Calculated properties

[DD-r2SCAN] wurtzite GaN in P63mc, Li_Ga-Mg_Ga associate, overall spin moment 1 μB when the defect charge is 0, 2 μB when it is -1, metastable arrangement when it is -1 (remark: such values missed their lab check): emission FWHM at 0 K for hole capture in charge state -1 = 0.44 eV
[RPBE] Al8Mo3 in C2/m, interstitial C next to a vacancy of Al, vacancy on the 4i Al site whose nearest neighbor is Mo at 2.55 Å, cell with β = 101° (remark: not checked against measurements): formation energy above that of the most favorable C site, at the Al-rich extreme where the formation energy of a native defect falls to zero = 0.94 eV, formation energy above that of the most favorable C site, at the Mo-rich extreme where the formation energy of a native defect falls to zero = 0.05 eV, relative formation energy of C (most stable site = 0) at chemical potentials midway between the two limits = 0.50 eV
[PBEsol] Cu diffusion along the Σ9 (221)[1-10] STGB in fcc Rh (remark: the same calculation in r2SCAN missed its lab check): Q along [1-10] (formation + migration) = 1.98 eV, Q along [11-4] (formation + migration) = 2.31 eV, change in diffusion activation energy from bulk to boundary (direction of lowest activation energy) = -1.81 eV, activation energy of the triple product sδD_gb minus that of bulk diffusion (easiest direction) = -1.94 eV
[collision-limit rate theory on PBE0-D3(BJ)//ωB97X-D3(BJ)] vapor-phase conversion of AlH(C2H5)(CH3) and Zn(C2H5)2 into AlH(C2H5)2 and Zn(C2H5)(CH3) by exchange of ligands (remark: not checked against measurements; no saddle was found, and the real rate may be far lower): upper-bound log₁₀[k∞(100 °C)/(cm³ molec⁻¹ s⁻¹)] = -9.8, upper-bound log₁₀[k∞(200 °C)/(cm³ molec⁻¹ s⁻¹)] = -9.8, upper-bound log₁₀[k∞(300 °C)/(cm³ molec⁻¹ s⁻¹)] = -9.8, upper-bound log₁₀[k∞(400 °C)/(cm³ molec⁻¹ s⁻¹)] = -9.7
[DD-PBE0 on HSE06 geometries] 4H-SiC in P63mc, Rh_Si, 4H polytype, charge -1, spin 1, on the hexagonal site of Si, about Cs symmetry, nucleus: Si with 4 C at 1.84 to 1.90 Å, 3.1 Å from the atom with the most spin, mean of 2 alike (remark: the ground state is unsure): net spin within the atom's Voronoi cell = 0.033 electrons
[r2SCAN+rVV10] (101) surface of α-cristobalite SiO2 with 4.9 Q³ silanols/nm², band of the C-C stretch of CH bonded to two C and Mg (the lower in wavenumber of 2 such; one mode per cell) at the reacting site after the step O-SiMe3* + MgCp2 → O-Mg(C5H5)* + Si(C5H5)Me3 (earlier: SiMe3(NMe2) binds at O-H and loses NMe2 as HNMe2), simulation cell of 1.6 nm² (remark: the product may have lower forms): mean length of the bonds involved in the stretch = 1.418 Å, axial component of the bond's Cartesian interatomic force constant = 28.2 eV/Å²
[LAK on r2SCAN geometries] amorphous phase of InGaZnO4 (3 K/ps quench), O atom (bonded to 1 Ga and 2 Zn; 3.08 Å from the defect) at an O vacancy with one H 2.9 Å away (charge -1; as H on metal; the missing O was bonded to 3 In; the metals nearest to the vacant site are In at 1.9 Å, In at 1.9 Å, In at 2.0 Å, Zn at 2.9 Å and Ga at 3.5 Å) (remark: such values missed their lab check; a learned potential made the glass; metals trap two of the electrons, and in HSE06 such forms are almost never as stable as charge +1; includes a lasting rearrangement of the glass): ¹⁷O C_Q = 4.66 MHz
[PBEsol ΔSCF on r2SCAN+rVV10 geometries] bare monoclinic HfO2(-111), Cl atom (bonded to Mo, and to Hf of the surface; Cl-Mo 2.69 Å, Cl-surface Hf 2.54 Å) of intact adsorbed MoOCl4, coverage 0.76 per nm² (remark: not checked against measurements): Cl 2p3/2 binding energy shift relative to Cl bonded to Mo in gas-phase MoOCl4 = -2.28 eV
[r²SCAN] amorphous GaZnO_x (Ga/Zn = 1/5), Zn atom (bonded to 4 O; 3.28 Å from the defect) at an O vacancy holding one H (charge +1; as H on metal; the missing O was bonded to 1 Ga and 3 Zn; nearest metals Zn at 1.9 Å, Ga at 2.0 Å, Zn at 2.0 Å, Zn at 2.4 Å and Zn at 3.1 Å) (remark: such values missed their lab check; a learned potential made the glass): ⁶⁷Zn quadrupolar coupling constant C_Q = -19.2 MHz, electric-field-gradient (EFG) asymmetry η = 0.79
[B3LYP-D4/C-PCM] intermediate in the aqueous cleavage of the Si-N bond of Si(OH)3-NHSiH3 (a cluster model of silicon nitride) by HF, no further explicit waters, etchant at 1 mol/L, associative path; at this point: adduct: length of the Si–N bond to the leaving group = 1.982 Å, Si–F bond distance (new bond) = 1.706 Å, new bond–leaving group bond angle = 179 °
[PBEsol] clean Si(111) surface in its 2×2 reconstruction with adatoms, band of the Si-B stretch of BH3 bonded to Si (one mode per cell) at the reacting site after the step B2H6(g) → BH3* + BH3(g) (at an adatom and the nearest rest atom (bare Si and bare Si)), simulation cell of 1.5 nm² (remark: not checked against measurements; the product may have lower forms): per-cell infrared absorption intensity for light polarized normal to the surface = 4.4 km/mol
[optB88-vdW//rev-vdW-DF2] AlCl3 adsorbed on Al/Ni-terminated NiAl(110) precovered with 2.4 acac per nm², 1.64 nm² cell, acac: acetylacetonate (remark: the same calculation in rev-vdW-DF2 missed its lab check on clean surfaces; the clean surface's cell may differ in width): change in adsorption energy relative to the clean surface (positive = weaker binding) = -0.17 eV